First-principles data

Formula, Space group, Case, Functional, Remark, Specific surface energy [J m-2]
Y2CuGa intermetallic, P4/mmm, "(110) face, 9.7 Å thin film", DFT-r2SCAN, -, 1.13
TiIn intermetallic, Pmma, "(100) face, 9.7 Å thin film", DFT-HSE06, doubtful: it includes the strain energy of another functional's geometry, 1.20
(010) ScAsTe surface, Pnma, 7.8 Å thin film, DFT-PBEsol, -, 1.04
PdAg2 intermetallic, I4/mmm, "(001) face, 11.8 Å thin film", DFT-r2SCAN, -, 1.05
(11-20) KInSbH surface, R3m, 6.8 Å thin film, DFT (LDA), doubtful: it includes the strain energy of another functional's geometry, 0.47
MgIrZn intermetallic, I4mm, "(110) face, 17.8 Å thin film", DFT-r2SCAN, -, 1.60
Ca2Mg3Y, P4/mmm, "(110) surface, 5.4 Å film", PET-OMat-S (machine-learned potential), -, 0.61
(010) LiCNS surface, Pnma, 3.6 Å thin film, vdW-DF3-opt2, doubtful: it includes the strain energy of another functional's geometry, 0.19
Fe7Ir intermetallic, I4/mmm, "(100) face, 10.1 Å thin film", r²SCAN+rVV10, doubtful: it includes the strain energy of another functional's geometry, 2.85
ScIrCoSn, F-43m, "(110) surface, 6.7 Å film", SevenNet-l3i5 (machine-learned potential), -, 1.15
cobalt germanide (CoGe2), C2/m, "(100) face, 14.4 Å thin film", HISS, doubtful: it includes the strain energy of another functional's geometry, 1.23
TiCu2 intermetallic, Cmcm, "(100) face, 3.9 Å thin film", WC, doubtful: it includes the strain energy of another functional's geometry, 2.34
(100) ordered Hf0.5Ti0.5VO4 surface, Cmmm, 9.7 Å thin film, r²SCAN+rVV10, doubtful: it includes the strain energy of another functional's geometry, 1.14
CoNi2Sn4 intermetallic, C2/m, "(110) face, 7.6 Å thin film", r²SCAN+rVV10, doubtful: it includes the strain energy of another functional's geometry, 1.46
Ti2CrAg intermetallic, P4/mmm, "(110) face, 4.3 Å thin film", PET-OMat-S (machine-learned potential), -, 1.72
ZrIr intermetallic, Cmcm, "(001) face, 6.5 Å thin film", r²SCAN+SOC, doubtful: it includes the strain energy of another functional's geometry, 2.18
In3Ga2PSb4, Imm2, "(100) surface, 6.6 Å film", PET-OMAD-S (machine-learned potential), -, 0.47
tungsten boride (WB2), R-3m, "(11-20) face, 6.0 Å thin film", DFT-PBEsol, -, 3.24
Rh3Sn intermetallic, Pm-3m, "(111) face, 6.8 Å thin film", DFT-HSE06, doubtful: it includes the strain energy of another functional's geometry, 1.41
(010) GaAlBAs3 surface, Imm2, 11.3 Å thin film, DFT-r2SCAN, -, 0.74
Sr6Pt2Au, P-31m, "(11-20) surface, 11.1 Å film", r²SCAN+rVV10, -, 0.71
AgCuAu2Sn2 intermetallic, Immm, "(100) face, 6.0 Å thin film", PET-OMat-S (machine-learned potential), -, 0.65
WPd2 intermetallic, Immm, "(100) face, 5.5 Å thin film", r²SCAN+SOC, doubtful: it includes the strain energy of another functional's geometry, 2.21
yttrium nickel germanide (YNiGe2), Cmcm, "(001) face, 4.1 Å thin film", DFT-PBEsol, -, 1.33